PBEsol+DMFT gives the (1 1 0) Ir8Nb surface (I4/mmm) (5.8 Å slab) a largest screened d-shell local moment in the paramagnetic phase of 0.028 μB, a max. instantaneous d moment of 1.680 μB and a mass enhancement m*/m of 1.004.